film of NiAl on c-BN(110)
functional: r²SCAN with HSE06 band edges
remark: this method failed its lab check
n-SBH: 2.78 eV
p-SBH: 3.01 eV

monolayer ZrSe2 on PdBi2
functional: r²SCAN+rVV10 with HSE06 band edges
remark: this method failed a lab check: a barrier's change between two contacts, against spectra
n-SBH: 0.227 eV
p-SBH: 0.815 eV

NdMg2(110) (Fd-3m)/ZnGa2O4(110) (Fd-3m) stack
functional: r²SCAN+rVV10 with HSE06 band edges
remark: this method failed a lab check: a barrier's change between two metals on one substrate; 4f levels left out
n-SBH: 0.37 eV
p-SBH: 4.05 eV

TiC(111)/4H-SiC(000-1) interface with interstitial hydrogen, impurity sheet density 3.05×10¹⁴ cm⁻²
functional: r2SCAN
remark: the cell has a built-in field; a lone dopant may differ; an idealized interface; this method failed its lab check on Si and Ge
n-type Schottky barrier ΦBn: 0.49 eV
φB,p: 2.11 eV

MoSi2(101) (I4/mmm)/Ge2Sb2Te5(0001) (P-3m1) stack
functional: r²SCAN+rVV10 with HSE06 band edges
remark: this method failed a lab check: a barrier's change between two metals on one substrate
n-SBH: 0.08 eV
p-SBH: 0.25 eV

Lu3Si5 on 3C-SiC(001)
functional: r²SCAN with HSE06 band edges
remark: this method failed its lab check
n-SBH: 0.19 eV
p-SBH: 2.03 eV

film of AuPb2 on ZnO(0001)
functional: r²SCAN with HSE06 band edges
remark: this method failed its lab check
n-SBH: -0.36 eV
p-SBH: 2.86 eV

film of Sn on Ga2AsP(001)
functional: r²SCAN with HSE06 band edges
remark: this method failed a lab check: a barrier's change between two contacts on one III–V crystal; this method failed a lab check: a barrier's change between two nitrides or other such compounds on Si or Ge
n-SBH: 0.97 eV
p-SBH: 0.84 eV

ScGe2(010) (Cmcm)/GaSe(0001) (P6_3/mmc) stack
functional: r²SCAN+rVV10 with HSE06 band edges
remark: this method failed a lab check: a barrier's change between two metals on one substrate
n-SBH: 0.23 eV
p-SBH: 1.57 eV

CuAu(101) on BaO-ended BaSnO3(001) (cubic perovskite structure)
functional: r²SCAN+rVV10 with HSE06 band edges
n-SBH: 0.18 eV

film of PdCu3 on SiGe(110)
functional: r²SCAN with HSE06 band edges
remark: this method failed its lab check
n-SBH: 0.69 eV
p-SBH: 0.35 eV

MnSb(10-11) (P6_3/mmc)/AlSb(110) (F-43m) stack
functional: r²SCAN+rVV10 with HSE06 band edges
remark: this method failed a lab check: a barrier's change between two metals on one substrate
n-SBH: 1.02 eV
p-SBH: 0.54 eV